Computed values

Calculations on MnRb2Br2Cl2 in Cmm2 (m/n superlattice, m = 2, n = 2) with PBEsol+DMFT (remark: not the ground state) yield a largest lasting moment of a d shell in the paramagnet of 4.844 μB and a largest instantaneous moment of a d shell of 4.859 μB. Calculations on a sheet of Sb2S2Te (180°-twisted bilayer, S-on-S stacking) with TASK yield an electron affinity of 4.40 eV. Calculations on Co2NiCuIn4 intermetallic in Pmm2 with SevenNet-0 (machine-learned potential) yield a volume of 15.8 Å³/atom. Calculations on GdAsO4 in I41/amd with PBEsol+U (remark: doubtful) yield a hole mass (harmonic mean over directions) of 3.329 m_e.